According to vdW-DF-C09, Li2SbPO6 (No. 148) has a formation energy per atom of -1.87 eV/atom.
According to r²SCAN, ordered InP0.625As0.375 (No. 6) (remark: doubtful: it includes the strain energy of another functional's geometry) has a formation energy per atom of -0.36 eV/atom.